Q: What does rev-vdW-DF2//r²SCAN+rVV10 give for the reaction HfH3* + Cl* + H2(g) → HfH4* + HCl(g) at a top Hf atom (originally bonded to 4 O and 3 Cl) on m-HfO₂(1̄11) chlorinated to 9.2 Cl per nm² (periodic surface cell, 1.31 nm² in area) (remark: not checked against measurements; includes the strain of a crowded layer; may include a rearrangement of the surface)?
A: The reaction energy of the ligand's uptake is 1.75 eV.

Task: estimate the rev-vdW-DF2//r²SCAN+rVV10 result for the reaction Al(CF3COO)2* + CF3COOH(g) → Al(CF3COO)3* + H* (on O) at a top Al atom (originally bonded to 3 O) on clean α-Al₂O₃(0001) (periodic surface cell, 1.37 nm² in area) (remark: not checked against measurements; a state may be metastable).
Answer: reaction energy of the ligand's uptake -2.13 eV